bare (110) surface of GaAs, etch step HCl(g) → Cl (on 1 Ga) + H (on 1 As) (HCl splitting its H-Cl bond, starting over Ga and As), lateral cell size: 1.35 nm² | rev-vdW-DF2//r2SCAN+rVV10 (remark: not checked against measurements; a barrierless path may exist; a lower path may exist) | activation barrier (from the adsorbed state) 0.39 eV | transition-state energy (relative to the separated reactants) 0.12 eV | reverse barrier 1.28 eV | overall barrier (largest rise from any state to a later one) 0.39 eV
polar orthorhombic (Pca21) HfO2, clamped to the polar phase's (101) plane at +1% biaxial strain, in its own lowest orientation | r2SCAN+rVV10 (remark: not checked against measurements) | shortest edge of the pseudocubic cell 5.033 Å | middle edge of the pseudocubic cell 5.069 Å | longest edge of the pseudocubic cell 5.253 Å
4H-silicon carbide, (V_C–V_Si) defect complex, 4H polytype, charge +1, spin 3/2, on the hexagonal site of C and the hexagonal site of Si, about C3v symmetry, nucleus: Si with 4 C at 1.88 to 1.89 Å, 4.61 Å from the atom with the most spin, mean of 3 alike | hybrid DFT (HSE06) (remark: a state with opposed spins is lower; not HSE06's ground state; the isotropic part lacks core polarization) | principal ²⁹Si hyperfine value (smallest in size) -1.39 MHz | principal ²⁹Si hyperfine value (middle in size) -1.50 MHz | principal ²⁹Si hyperfine value (largest in size) -2.75 MHz
uncovered W(100) substrate, one impact of a neutral 25 eV He atom, projectile launched perpendicular to the surface, aimed to miss top-layer tungsten by 0.77 Å and tungsten 1.5 Å deep by 1.23 Å, 0 K substrate, depths taken from the highest host atom, negative above it | r2SCAN molecular dynamics (remark: one trajectory, not a mean) | kinetic energy of the slab (at 37.8 fs) 2.77 eV | kinetic energy of the slab (at 79.7 fs) 1.31 eV